First-principles data

1. activated complex of the insertion HfF4(g) + SiH2(g) → Hf(SiH2F)F3(g), step 2 of the 2-step path with 2S+1 = 1: ωB97X-D3(BJ) Hf-F distance (bond that the reaction breaks) 2.71 Å, Hf-F Mayer bond order (bond that the reaction breaks) 0.10, Hf-Si distance (bond that the reaction forms) 2.66 Å, Hf-Si Mayer bond order (bond that the reaction forms) 0.91, Si-F distance (bond that the reaction forms) 1.67 Å, Si-F Mayer bond order (bond that the reaction forms) 0.90
2. gaseous HfF3: PBE0-D3(BJ) Hf-F distance (centre to ligand) 1.890 Å, intrinsic atomic orbital charge on the central Hf 1.50 e, Bader charge on the central Hf 2.20 e
3. gaseous HfF2(NH3), name: amminedifluorohafnium: ωB97X-D3(BJ) Hf-F distance (center to ligand) 1.911 Å, Hf-N distance 2.367 Å, F-Hf-F angle 116 degrees, smallest F-Hf-N angle 81 degrees, largest F-Hf-N angle 163 degrees
4. reaction intermediate of HfF4 + Al(CH3)3 → Hf(CH3)F3 + Al(CH3)2F (ligand exchange, gas phase), singlet state, old and new bonds both present: ωB97X-D3(BJ) Hf-F distance (bond that the reaction breaks) 2.12 Å, Hf-F Mayer bond order (bond that the reaction breaks) 0.45, Al-C distance (bond that the reaction breaks) 2.14 Å, Al-C Mayer bond order (bond that the reaction breaks) 0.53, Hf-C distance (bond that the reaction forms) 2.37 Å, Hf-C Mayer bond order (bond that the reaction forms) 0.62